RuAl (CsCl type) fault set up as an APB on (1 1 0) with shift vector 1/2[1 -1 1] and ending at a shift close to [0.63 -0.63 0.5] by LAK + Landauer transport (remark: the same calculation in r2SCAN missed its lab check on pure metals' clean boundaries; it slid to another displacement vector as it relaxed) → RA product 1.82 fΩ m², mean electron reflection probability 71.2 %, Landauer conductance per unit area 0.3909 ×10¹⁵ S/m²
Σ29 (520)[001] symmetric tilt grain boundary in fcc Ir by r2SCAN + Landauer transport (remark: this method missed its lab check; may not be converged) → RA product 0.713 fΩ m², mean electron reflection probability 59.3 %, Landauer conductance per unit area 0.8320 ×10¹⁵ S/m²
Σ9 (221)[1-10] symmetric tilt grain boundary in bcc W by PBEsol with spin–orbit coupling + Landauer transport (remark: the same calculation in r2SCAN missed its lab check; may not be converged) → RA product 1.95 fΩ m², mean electron reflection probability 60.3 %, Landauer conductance per unit area 0.3098 ×10¹⁵ S/m²
Σ25 (534)[11-2] symmetric tilt grain boundary in bcc Ta by PBEsol + Landauer transport (remark: the same calculation in r2SCAN missed its lab check) → RA product 0.562 fΩ m², mean electron reflection probability 49.8 %, Landauer conductance per unit area 0.8866 ×10¹⁵ S/m²
fcc Ir(111)/bcc Ta(110)/fcc Ir(111) sandwich with 2 atomic layers of Ta, listed from the bottom up, matched at 6:5:6 surface cells, strained by up to 0.9%, each crystal's close-packed rows turned from the last one's by 19° then 19°, the two leads twinned by LAK + Landauer transport (remark: the same calculation in r2SCAN missed its lab check on sharp joins of pure metals; an idealized interface) → RA product 1.50 fΩ m², mean electron reflection probability 73.6 %, Landauer conductance per unit area 0.4909 ×10¹⁵ S/m²
the Σ9 (771)/(-5-57)[1-10] asymmetric tilt grain boundary in fcc Rh by PBEsol + Landauer transport (remark: the same calculation in r2SCAN missed its lab check) → RA product 0.423 fΩ m², average electron reflection coefficient, incident from the (771) grain 49.7 %, average electron reflection coefficient, incident from the (-5-57) grain 48.1 %, Landauer conductance per unit area 1.155 ×10¹⁵ S/m²
fcc Ir(111) / 1 atomic plane of rock-salt TiN(001) / fcc Ir(111) junction, listed from the bottom up, matched at 16:11:16 surface cells, strained by up to 2.4%, each crystal's close-packed rows turned from the last one's by 4° then 4°, the two leads aligned by r2SCAN + Landauer transport (remark: this method missed its lab check on sharp joins of pure metals; an idealized interface) → RA product 1.36 fΩ m², mean electron reflection probability 72.2 %, Landauer conductance per unit area 0.5298 ×10¹⁵ S/m²
Al-terminated θ-CuAl2(110)/H/Al2-terminated θ-CuAl2(110) junction with 8.2 H atoms/nm², listed from the bottom up, close-packed rows parallel by LAK + Landauer transport (remark: the same calculation in r2SCAN missed its lab check on sharp joins of pure metals; an idealized interface) → RA product 0.721 fΩ m², mean electron reflection probability 38.8 %, Landauer conductance per unit area 0.5385 ×10¹⁵ S/m²
(1 1 -2 11)[1-100] STGB in hcp Ru by r2SCAN + Landauer transport (remark: this method missed its lab check; may not be converged) → RA product 0.698 fΩ m², mean electron reflection probability 54.7 %, Landauer conductance per unit area 0.7839 ×10¹⁵ S/m²
the (110) twin boundary in C54 TiSi2, with a the shortest axis and c the longest by LAK + Landauer transport (remark: the same calculation in r2SCAN missed its lab check on pure metals' clean boundaries; a lower structure may exist) → RA product 1.78 fΩ m², mean electron reflection probability 54.1 %, Landauer conductance per unit area 0.3028 ×10¹⁵ S/m²
Σ83 (735)[11-2] symmetric tilt grain boundary in fcc Al by PBEsol + Landauer transport (remark: the same calculation in r2SCAN missed its lab check) → RA product 0.350 fΩ m², mean electron reflection probability 34.1 %, Landauer conductance per unit area 0.9722 ×10¹⁵ S/m²
hcp Ru(0001) / melt-quenched TaN (thickness ≈ 15 Å) / hcp Ru(0001) trilayer, the lowest in energy of 3 small samples, listed from the bottom up, close-packed rows parallel by LAK + Landauer transport (remark: the same calculation in r2SCAN missed its lab check on sharp joins of pure metals; a learned potential made the glass) → RA product 9.29 fΩ m², mean electron reflection probability 94.0 %, Landauer conductance per unit area 0.1012 ×10¹⁵ S/m²
the fcc Cu(111) / about 10 Å of melt-quenched TaN / fcc Cu(111) junction, the lowest in energy of 3 small samples, listed from the bottom up, close-packed rows parallel, the two leads aligned by PBEsol + Landauer transport (remark: the same calculation in r2SCAN missed its lab check on sharp joins of pure metals; a learned potential made the glass) → RA product 3.06 fΩ m², mean electron reflection probability 77.3 %, Landauer conductance per unit area 0.2524 ×10¹⁵ S/m²
N-terminated rock-salt TaN(111) / L12 Al3Sc(111) junction, listed from the bottom up, matched at 13:4 surface cells, strained by up to 1.6%, each crystal's close-packed rows turned from the last one's by 14° by PBEsol + Landauer transport (remark: the same calculation in r2SCAN missed its lab check on sharp joins of pure metals; an idealized interface; a lower structure may exist) → RA product 3.54 fΩ m², mode-averaged reflection probability of electrons injected from the bottom TaN electrode 87.4 %, average reflection probability of electrons arriving from the overlying Al3Sc 61.2 %, Landauer conductance per unit area 0.2096 ×10¹⁵ S/m²
Ir/Re/Ir via interface, fcc Ir(111) on both sides, with 4 atomic planes of hcp Re(0001), listed from the bottom up, strained by up to 1%, close-packed rows parallel, the two leads aligned by r2SCAN + Landauer transport (remark: this method missed its lab check on sharp joins of pure metals; an idealized interface) → RA product 1.03 fΩ m², mean electron reflection probability 65.7 %, Landauer conductance per unit area 0.6376 ×10¹⁵ S/m²
Σ83 (735)[11-2] symmetric tilt grain boundary in fluorite NiSi2 by LAK + Landauer transport (remark: the same calculation in r2SCAN missed its lab check on pure metals' clean boundaries) → RA product 3.09 fΩ m², mean electron reflection probability 62.4 %, Landauer conductance per unit area 0.2023 ×10¹⁵ S/m²
CsCl-type RhAl Σ3 (11-1)/(-1-15)[1-10] asymmetric tilt boundary by PBEsol + Landauer transport (remark: the same calculation in r2SCAN missed its lab check on pure metals' clean boundaries; may not be converged) → RA product 3.81 fΩ m², average electron reflection coefficient, incident from the (11-1) grain 61.5 %, average electron reflection coefficient, incident from the (-1-15) grain 64.6 %, Landauer conductance per unit area 0.1654 ×10¹⁵ S/m²
fcc Cu(111) / D023 Al3Zr(114) junction, listed from the bottom up, matched at 22:2 surface cells, strained by up to 2.1%, each crystal's close-packed rows turned from the last one's by 7° by r2SCAN + Landauer transport (remark: this method missed its lab check on sharp joins of pure metals; an idealized interface) → RA product 1.73 fΩ m², mean probability of electron backscattering into the lower Cu for incidence from that side 74.5 %, average reflection probability of electrons arriving from the overlying Al3Zr 23.8 %, Landauer conductance per unit area 0.2846 ×10¹⁵ S/m²
Mo(110)/HfSi2(001) (bcc/C49) heterostructure, listed from the bottom up, matched at 12:3 surface cells, strained by up to 2.9%, each crystal's close-packed rows turned from the last one's by 17° by PBEsol + Landauer transport (remark: the same calculation in r2SCAN missed its lab check on sharp joins of pure metals; an idealized interface; may not be converged) → RA product 3.06 fΩ m², mean probability of electron backscattering into the lower Mo for incidence from that side 82.3 %, average reflection probability of electrons arriving from the overlying HfSi2 50.4 %, Landauer conductance per unit area 0.2170 ×10¹⁵ S/m²
hcp Ru(0001) / C40 NbSi2(0001) junction, listed from the bottom up, matched at 3:1 surface cells, strained by up to 1.2%, close-packed rows parallel by PBEsol + Landauer transport (remark: the same calculation in r2SCAN missed its lab check on sharp joins of pure metals; an idealized interface; a lower structure may exist) → RA product 3.23 fΩ m², mean probability of electron backscattering into the lower Ru for incidence from that side 87.8 %, average reflection probability of electrons arriving from the overlying NbSi2 43.7 %, Landauer conductance per unit area 0.2038 ×10¹⁵ S/m²
the Σ3 (111)[1-10] symmetric tilt grain boundary in rock-salt ZrN by PBEsol + Landauer transport (remark: the same calculation in r2SCAN missed its lab check on pure metals' clean boundaries) → RA product 0.597 fΩ m², mean electron reflection probability 41.1 %, Landauer conductance per unit area 0.6893 ×10¹⁵ S/m²
the Σ51 (551)[1-10] symmetric tilt grain boundary in fcc Au by PBEsol with spin–orbit coupling + Landauer transport (remark: the same calculation in r2SCAN missed its lab check; a lower structure may exist) → RA product 0.174 fΩ m², mean electron reflection probability 13.4 %, Landauer conductance per unit area 0.7728 ×10¹⁵ S/m²
fcc Rh(111) / 7 atomic planes of Ta-terminated rock-salt TaN(111) / fcc Cu(111) junction, listed from the bottom up, matched at 12:9:13 surface cells, strained by up to 1.2%, each crystal's close-packed rows turned from the last one's by 30° then 14° by PBEsol + Landauer transport (remark: the same calculation in r2SCAN missed its lab check on sharp joins of pure metals; an idealized interface; a layer is distorted or partly rebuilt; a lower structure may exist) → RA product 2.34 fΩ m², mean probability of electron backscattering into the lower Rh for incidence from that side 85.2 %, mean probability of electron backscattering into the upper Cu for incidence from that side 70.2 %, Landauer conductance per unit area 0.3315 ×10¹⁵ S/m²
fcc Cu(111) / Al3-terminated C15 Al2Ca(111) junction, listed from the bottom up, matched at 19:4 surface cells, strained by up to 1.2%, each crystal's close-packed rows turned from the last one's by 23° by PBEsol + Landauer transport (remark: the same calculation in r2SCAN missed its lab check on sharp joins of pure metals; an idealized interface; a layer is distorted or partly rebuilt) → RA product 0.907 fΩ m², mean probability of electron backscattering into the lower Cu for incidence from that side 58.0 %, average reflection probability of electrons arriving from the overlying Al2Ca 26.4 %, Landauer conductance per unit area 0.4655 ×10¹⁵ S/m²
Σ7 (321)[-111] symmetric tilt grain boundary in fcc Cu by LAK + Landauer transport (remark: the same calculation in r2SCAN missed its lab check) → RA product 0.163 fΩ m², mean electron reflection probability 15.7 %, Landauer conductance per unit area 0.9625 ×10¹⁵ S/m²
hcp Ru(0001) / fluorite PtAl2(110) junction, listed from the bottom up, matched at 15:4 surface cells, strained by up to 1.5%, close-packed rows parallel by r2SCAN + Landauer transport (remark: this method missed its lab check on sharp joins of pure metals; an idealized interface; a lower structure may exist) → RA product 1.58 fΩ m², mean probability of electron backscattering into the lower Ru for incidence from that side 75.3 %, average reflection probability of electrons arriving from the overlying PtAl2 55.0 %, Landauer conductance per unit area 0.4118 ×10¹⁵ S/m²
4 atomic planes of cubic (rock-salt) ZrN(001) sandwiched between two fcc Cu(111) electrodes, listed from the bottom up, matched at 15:8:15 surface cells, strained by up to 1.7%, close-packed rows parallel, the two leads aligned by r2SCAN + Landauer transport (remark: this method missed its lab check on sharp joins of pure metals; an idealized interface) → RA product 3.29 fΩ m², mean electron reflection probability 78.6 %, Landauer conductance per unit area 0.2389 ×10¹⁵ S/m²
(11-27)[1-100] STGB in hcp Ti by r2SCAN + Landauer transport (remark: this method missed its lab check; a lower structure may exist; may depend on the cell's size; may not be converged; its magnetic state is unsure) → RA product 3.90 fΩ m², mean electron reflection probability 71.4 %, Landauer conductance per unit area 0.1831 ×10¹⁵ S/m²
fcc Ir(111) / D022 Al3Ti(112) junction, listed from the bottom up, matched at 13:3 surface cells, strained by up to 2.3%, each crystal's close-packed rows turned from the last one's by 21° by PBEsol + Landauer transport (remark: the same calculation in r2SCAN missed its lab check on sharp joins of pure metals; an idealized interface) → RA product 1.49 fΩ m², mean probability of electron backscattering into the lower Ir for incidence from that side 81.0 %, average reflection probability of electrons arriving from the overlying Al3Ti 28.1 %, Landauer conductance per unit area 0.3651 ×10¹⁵ S/m²
Ti-terminated rock-salt TiN(111) / Al-terminated θ-CuAl2(110) junction, listed from the bottom up, matched at 19:7 surface cells, strained by up to 1.4%, each crystal's close-packed rows turned from the last one's by 10° by LAK + Landauer transport (remark: the same calculation in r2SCAN missed its lab check on sharp joins of pure metals; an idealized interface; may not be converged) → RA product 2.15 fΩ m², mode-averaged reflection probability of electrons injected from the bottom TiN electrode 75.5 %, average reflection probability of electrons arriving from the overlying CuAl2 63.7 %, Landauer conductance per unit area 0.3231 ×10¹⁵ S/m²
fcc Rh(111) / Si-terminated fluorite CoSi2(111) junction, listed from the bottom up, matched at 13:7 surface cells, strained by up to 1.3%, each crystal's close-packed rows turned from the last one's by 5° by LAK + Landauer transport (remark: the same calculation in r2SCAN missed its lab check on sharp joins of pure metals; an idealized interface) → RA product 1.91 fΩ m², mean probability of electron backscattering into the lower Rh for incidence from that side 83.6 %, average reflection probability of electrons arriving from the overlying CoSi2 55.7 %, Landauer conductance per unit area 0.3643 ×10¹⁵ S/m²
Σ75 (7-51)[11-2] symmetric tilt grain boundary in fluorite CoSi2 by LAK + Landauer transport (remark: the same calculation in r2SCAN missed its lab check on pure metals' clean boundaries; a lower structure may exist) → RA product 1.71 fΩ m², mean electron reflection probability 57.6 %, Landauer conductance per unit area 0.3376 ×10¹⁵ S/m²